Computed values

wurtzite ZnO (space group P63mc), Ag on Zn's site next to a vacancy of Zn, net spin 1 μB at charge 0 and 0 μB at charge -1 by HSE06 + one-dimensional multiphonon theory (remark: a lower electronic state was found; the carrier changes its orbital on the way; such values missed their lab check badly, and real capture can be far faster) -> electron capture cross section by direct multiphonon emission at 300 K for the defect in charge state 0 5.7e-19 cm², electron capture cross section by direct multiphonon emission at 150 K for the defect in charge state 0 9.2e-20 cm², electron capture cross section by direct multiphonon emission at 450 K for the defect in charge state 0 2.3e-18 cm², direct multiphonon electron capture coefficient at 300 K for the defect in charge state 0 1.4e-11 cm³/s, Eσ for electron capture near 300 K, initial charge state q = 0 0.09 eV
OH-terminated α-cristobalite SiO2(101) with 4.9 single Si-OH groups per nm², band of the Si-O stretch of O bonded to Si and Ta (mixed with the Ta-O stretch of O bonded to Si and Ta; one mode per cell) at the reacting site after the step Ta-O-H* + HfCl4 → Ta-O-HfCl3* + HCl (earlier: TaCl5 binds at O-H and loses Cl as HCl, then H2O replaces the grafted group's Cl with OH, releasing HCl (four times)), cell covering 1.6 square nanometres by r²SCAN+rVV10 (remark: not checked against measurements; the product may have lower forms) -> IR band intensity per simulation cell (electric field along the surface normal) 320 km/mol
indium zinc oxide (amorphous, 1 In per 2 Zn), Zn atom (bonded to 5 O; 3.80 Å from the defect) at an O vacancy (charge +2; the missing O was bonded to 2 In and 2 Zn; nearest metals In at 2.2 Å, Zn at 2.2 Å, In at 2.3 Å, Zn at 2.8 Å and Zn at 3.4 Å) by HSE06 on r²SCAN geometries (remark: such values missed their lab check; a learned potential made the glass) -> ⁶⁷Zn quadrupole coupling constant (C_Q) 25.9 MHz
adsorbate-free α-Al2O3(0001), one impact of a neutral 25 eV Ar atom, incident along the normal, on a line that passes 0.74 Å from O 0.1 Å below the top and 1.36 Å from Al at the top, slab at 0 K, depths below the host's highest atom, negative above it by r²SCAN molecular dynamics (remark: one trajectory, not a mean) -> nearest-neighbor distance of the projectile at t = 1.2 fs 3.83 Å, nearest-neighbor distance of the projectile at t = 7.1 fs 3.19 Å, nearest-neighbor distance of the projectile at t = 13 fs 2.57 Å, nearest-neighbor distance of the projectile at t = 18.9 fs 2.01 Å, nearest-neighbor distance of the projectile at t = 26.5 fs 1.71 Å, nearest-neighbor distance of the projectile at t = 43.7 fs 2.00 Å
amorphous In-Ga-Zn oxide (In:Ga:Zn = 2:3:1), Ga atom (neighbours O at 1.84, 1.90 and 1.91 Å; H at 1.53 Å; nearest metal Ga at 2.87 Å; 1.53 Å from the defect) at an O vacancy with one H 3.9 Å away (charge -1; as H on metal; the missing O was bonded to 1 In, 2 Ga and 1 Zn; the metals nearest to the vacant site are Zn at 1.5 Å, Ga at 1.8 Å, Ga at 2.1 Å, Zn at 2.6 Å and In at 3.6 Å) by DFT-r2SCAN (remark: such values missed their lab check; a learned potential made the glass; metals trap two of the electrons, and in HSE06 such forms are almost never as stable as charge +1) -> ⁷¹Ga quadrupole coupling C_Q (eQV_zz/h) -37.6 MHz, quadrupolar asymmetry parameter ηQ 0.80
gas-phase dissociation Hf(SiCl3)(NMe2)3⁻ → Hf(NMe2)3⁻ + SiCl3 by ωB97M-V//ωB97X-D3(BJ) (remark: not checked against measurements) -> D(0 K) 4.01 eV
the reaction HCOOH* → CHOH* + O* on Mo(321) precovered with 1.2 PhEt per nm², 1.67 nm² cell, PhEt: ethylbenzene by optB88-vdW//rev-vdW-DF2 (remark: the same calculation in rev-vdW-DF2 missed its lab check on clean surfaces' barriers; any barrier to entering the layer is left out) -> ETS relative to the gas-phase reactant -1.53 eV
a shorted capacitor of wurtzite AlN (0001) between Ru(0001) electrodes, 16 cation planes thick, hcp Ru strained to fit the film, abrupt single-domain model, at the interface that the polarization points away from by r²SCAN+rVV10 (remark: not checked against measurements) -> areal density of contacts between nitrogen in the film and ruthenium in the electrode 12.0 per nm², length of the shortest contact between nitrogen in the film and ruthenium in the electrode 2.17 Å, average contact length d_avg from nitrogen in the film to ruthenium in the electrode 2.21 Å, areal density of contacts between aluminum in the film and ruthenium in the electrode 16.0 per nm², length of the shortest contact between aluminum in the film and ruthenium in the electrode 2.81 Å, average contact length d_avg from aluminum in the film to ruthenium in the electrode 2.90 Å
wurtzite BeO, N hopping between interstitial positions, path: the lowest for long-range travel, charge -3 by DFT-HSE06 (remark: not checked against measurements) -> migration barrier 2.93 eV, migration volume ΔVm = ∂Em/∂P 3.6 Å³, ∂Em/∂ε_biax in the (001) plane, tensile strain positive -16 meV/%, (∂Em/∂ε)_min over orientations, uniaxial stress along [100], tension positive -44 meV/%, (∂Em/∂ε)_max over orientations, uniaxial stress along [100], tension positive 52 meV/%
cubic Ir (space group Fm-3m, #225), vacancy-assisted Sc migration, replacing iridium, with an iridium-site vacancy as its partner by DFT-r2SCAN (remark: not checked against measurements) -> migration barrier in all three dimensions 2.51 eV, energy of the highest solute–vacancy exchange transition state above the lowest-energy solute–vacancy pair 1.13 eV, impurity–vacancy binding energy (positive if attractive) -0.01 eV
TiN(100) with one Ti at 0.2 Å depth replaced by Ni by rev-vdW-DF2 (remark: run without spin, though it may be magnetic) -> h_Ni above the clean-surface top atomic plane -0.13 Å, off-centre displacement of the nickel atom 0.51 Å, nearest-neighbor Ni–N distance 1.90 Å, nearest-neighbor Ni–Ti distance 2.49 Å, atoms-in-molecules (AIM) charge of nickel 0.52 e, largest atomic displacement in the host lattice 0.13 Å
[Cd(C10H12N2O8)(H2O)]2- in aqueous media, pentagonal bipyramidal, singlet, ligand bound by 2 amine N and 4 carboxyl O; ligand, in any protonation state: ethylenediaminetetraacetate by B3LYP-D4/C-PCM with 12 explicit outer waters -> avg. d(Cd–O_carboxyl) 2.361 Å, dav(Cd–N_amine) 2.506 Å, mean Cd–O(H2O) bond length 2.383 Å, H-bond count with outer waters (solute as donor) 2, number of H-bonds accepted by the solute from the outer waters 11
pristine platinum (111) substrate, C atom (in C11H10Co2O5; bonded to 2 C and 2 Co) of the adsorbed product of the step CCTBA → CO* + C11H10Co2O5* (CCTBA dissociates at its Co-C bond), surface coverage 0.94 nm⁻² by PBEsol ΔSCF on r²SCAN+rVV10 geometries (remark: not checked against measurements; the program warned about the relaxation's electronic state; the product may have lower forms) -> core-level C 1s binding-energy shift (relative to C bonded to 2 C and 2 Co in gaseous CCTBA, after adding the adsorbate-free surface's work function) -1.17 eV
Si0.5Ge0.5(100)-2×1 with one H saturating the dangling bond of each dimer atom, etch step (*Ge)(*Si)Ge(OH)2 + H2O(g) → (*Si)Ge(OH)3 + *GeH (H2O breaking the Ge-Ge back bond; once the site has reacted with 1 H2O), Ge with initial-state bonds to O at 1.79 and 1.80 Å, to Si at 2.40 Å and to Ge at 2.44 Å, 2.44 Å bond cleaving, in a 1.22 nm² cell by transition-state theory on r²SCAN+rVV10 (remark: this method missed its lab check on barriers; one random arrangement of the alloy) -> log10 reaction rate (s⁻¹ per free site, from gas, 1 Torr, 25 °C) -15.7, log10 reaction rate (s⁻¹ per free site, from gas, 1 Torr, 250 °C) -8.0, log10 reaction rate (s⁻¹ per free site, from gas, 1 Torr, 600 °C) -3.8, log10 of the forward rate constant (s⁻¹) at 25 °C, starting from the adsorbed reactant -12.8, log10 of the forward rate constant (s⁻¹) at 250 °C, starting from the adsorbed reactant -1.9, log10 of the forward rate constant (s⁻¹) at 600 °C, starting from the adsorbed reactant 3.9
the reaction SiH2I2* → SiH2I* + I* on Co/Si-terminated CoSi(100) precovered with 3.2 Me-amd per nm², 1.56 nm² cell, Me-amd: N,N'-dimethylacetamidinate by RPBE//rev-vdW-DF2 (remark: the layer has a lower arrangement that the search missed; the saddle has no imaginary mode on a rigid slab; any barrier to entering the layer is left out; the saddle is mainly another motion than the bond's breaking) -> ETS relative to the gas-phase reactant 1.84 eV
wurtzite GaN (space group P63mc, #186), complex of a Mg-on-Ga substitution and a Li-on-Ga substitution, charge -1, spin 1, about Cs symmetry, nucleus: Mg with 4 N at 2.02 to 2.05 Å, part of the defect, 2.04 Å from the atom with the most spin by r²SCAN on HSE06 geometries (remark: the isotropic part lacks core polarization) -> isotropic part of the ²⁵Mg hyperfine tensor 1.82 MHz, anisotropic ²⁵Mg hyperfine coupling constant b (A∥ = a + 2b) -0.34 MHz
Si(100)-(2×1):H with one H per dimer atom, etch step (*Si)2(*SiH)SiH + Br(g) → (*Si)2(*SiH)Si• + HBr(g) (Br• taking H), computational cell spanning 1.18 nm² in the surface plane by RPBE//r²SCAN+rVV10 (remark: r2SCAN+rVV10 missed its lab check on barriers; a barrierless path may exist; a lower path may exist; semilocal DFT tends to lower or remove radicals' barriers; the saddle may be that of another motion; without the halogen atom's spin-orbit coupling) -> relative TS energy (separated reactants = 0) -0.58 eV
ZrSiO4 (space group I41/amd), interstitial Ta by DFT-r2SCAN (remark: the spin is unsure; a lower state may be missing; this charge state isn't settled) -> local magnetic moment on the Ta atom in charge state +4, within its PAW sphere 0.49 Bohr magnetons, local magnetic moment on the Ta atom in charge state +2, within its PAW sphere 0.54 Bohr magnetons, local magnetic moment on the Ta atom in charge state 0, within its PAW sphere 0.63 Bohr magnetons, local magnetic moment on the Ta atom in charge state -2, within its PAW sphere 0.52 Bohr magnetons
Ge(100)-(2×1):F with one F per dimer atom, etch step (*Ge)2(*GeF)GeF + H(g) → (*Ge)2GeHF + *GeF• (H• breaking the Ge-Ge dimer bond), computational cell spanning 1.28 nm² in the surface plane by rev-vdW-DF2//r²SCAN+rVV10 (remark: not checked against measurements) -> reaction energy from separated reactants to product -2.05 eV
clean GaAs(001)-c(4×4)β, reaction AsH2C(CH3)3(g) → AsHC(CH3)3* + H* (dissociative adsorption) at the two atoms of one dimer (bare As and bare As), the dimer is the middle one of its block, 1.28 nm² cell by RPBE//r²SCAN+rVV10 (remark: r2SCAN+rVV10 missed its lab check on barriers; other bonds change too) -> reverse reaction barrier 0.60 eV
m-phase HfO2(001) contacted on both sides by Ti3AlC(001), added Nb atom (bonded to 4 O at 1.92 to 2.69 Å and 1 Al at 2.65 Å; 2.2 Å into the monoclinic HfO2(001) from the electrode's outer plane) at Nb on Hf's site (2.2 Å into the monoclinic HfO2(001) from the electrode's outer plane) in a stack by PBEsol ΔSCF on r²SCAN geometries (remark: atoms' shifts narrowly missed their lab check; one small model of the interface; the stack's own moments are left out; a final state screened by an electron from the metal, up to 1 eV under the poorly screened one; the oxide's binding energies are probably too high) -> Nb 3d chemical shift with respect to NbF5 vapour (solid's binding energy from the Fermi level, vapour's from the vacuum level) -12.52 eV
amorphous Ga2O3 (a-Ga2O3), O atom (bonded to 3 Ga at 1.82 to 2.06 Å), no defects, quench #8 by HSE06 on r²SCAN geometries (remark: such values missed their lab check; a learned potential made the glass) -> ¹⁷O quadrupolar coupling constant C_Q 6.37 MHz
orthorhombic Hf1 O2 (space group Pca21, #29), C-on-O substitution, O site with 4 Hf ligands, mean bond length 2.18 Å, net spin moment 0 μB when the charge is +4 and 1 μB when it is +3, metastable geometry at charge +4 by DFT-HSE06 (remark: it has rearranged away from the named sites; from an extrapolated curve; such barriers missed their lab check, and real ones can be far lower) -> ΔEb for electron capture, q = +4 (classical, from potential energy curves along the configuration coordinate) 1.23 eV
TiC (space group Fm-3m), cleavage on the (111) plane, cut between atomic planes 1.25 Å apart, with C outermost on one side and Ti on the other by DFT-r2SCAN (remark: not checked against measurements; r2SCAN probably overstates the clean faces' magnetism; the clean faces are a reconstruction, which may need heat to form) -> Griffith work of fracture after relaxation in a 1×1 in-plane cell (both fracture surfaces together) 10.25 J/m²